Calculated properties

At the DFT-r2SCAN level, Hf2SnC MAX phase (P63/mmc) shows a ⟨v_F²⟩^(1/2) of 0.69 ×10⁶ m/s, an Allen–Dynes logarithmically averaged phonon energy of 18 meV, a coupling-weighted RMS phonon energy of 29 meV, an electron-phonon coupling constant λ times mean square phonon energy of 340 meV², a median phonon energy weighted by α²F(ω)/ω of 16 meV and a highest phonon energy ħω_max of 75 meV. According to DFT-r2SCAN, In1 Pt2 Y1 (P6_3/mmc, No. 194) has a ⟨v_F²⟩^(1/2) of 0.54 ×10⁶ m/s, an Allen–Dynes logarithmically averaged phonon energy of 10 meV, a coupling-weighted RMS phonon energy of 12 meV, an electron-phonon coupling constant λ times mean square phonon energy of 69 meV², a median phonon energy weighted by α²F(ω)/ω of 10 meV and a highest phonon energy ħω_max of 23 meV. At the DFT-r2SCAN level, Ga5 Mg2 (I4/mmm, No. 139) shows a ⟨v_F²⟩^(1/2) of 0.90 ×10⁶ m/s, an Allen–Dynes logarithmically averaged phonon energy of 14 meV, a coupling-weighted RMS phonon energy of 18 meV, an electron-phonon coupling constant λ times mean square phonon energy of 120 meV², a median phonon energy weighted by α²F(ω)/ω of 15 meV and a highest phonon energy ħω_max of 32 meV. At the DFT-r2SCAN level, Co1 P1 Ta4 (P4/mcc, No. 124) shows a ⟨v_F²⟩^(1/2) of 0.24 ×10⁶ m/s, an Allen–Dynes logarithmically averaged phonon energy of 16 meV, a coupling-weighted RMS phonon energy of 20 meV, an electron-phonon coupling constant λ times mean square phonon energy of 150 meV², a median phonon energy weighted by α²F(ω)/ω of 15 meV and a highest phonon energy ħω_max of 45 meV.